| formula | system | theory | remark | removal energy of the most easily removed site found, with surface species providing any ligands [eV] |
|---|---|---|---|---|
| O-covered Pt(111) at a coverage of 5.0 O atoms/nm², starting from the clean surface | removal of one surface atom as Pt(g), surface area of 0.80 nm² per cell | r2SCAN+rVV10 | not checked against measurements; an upper bound | 6.77 |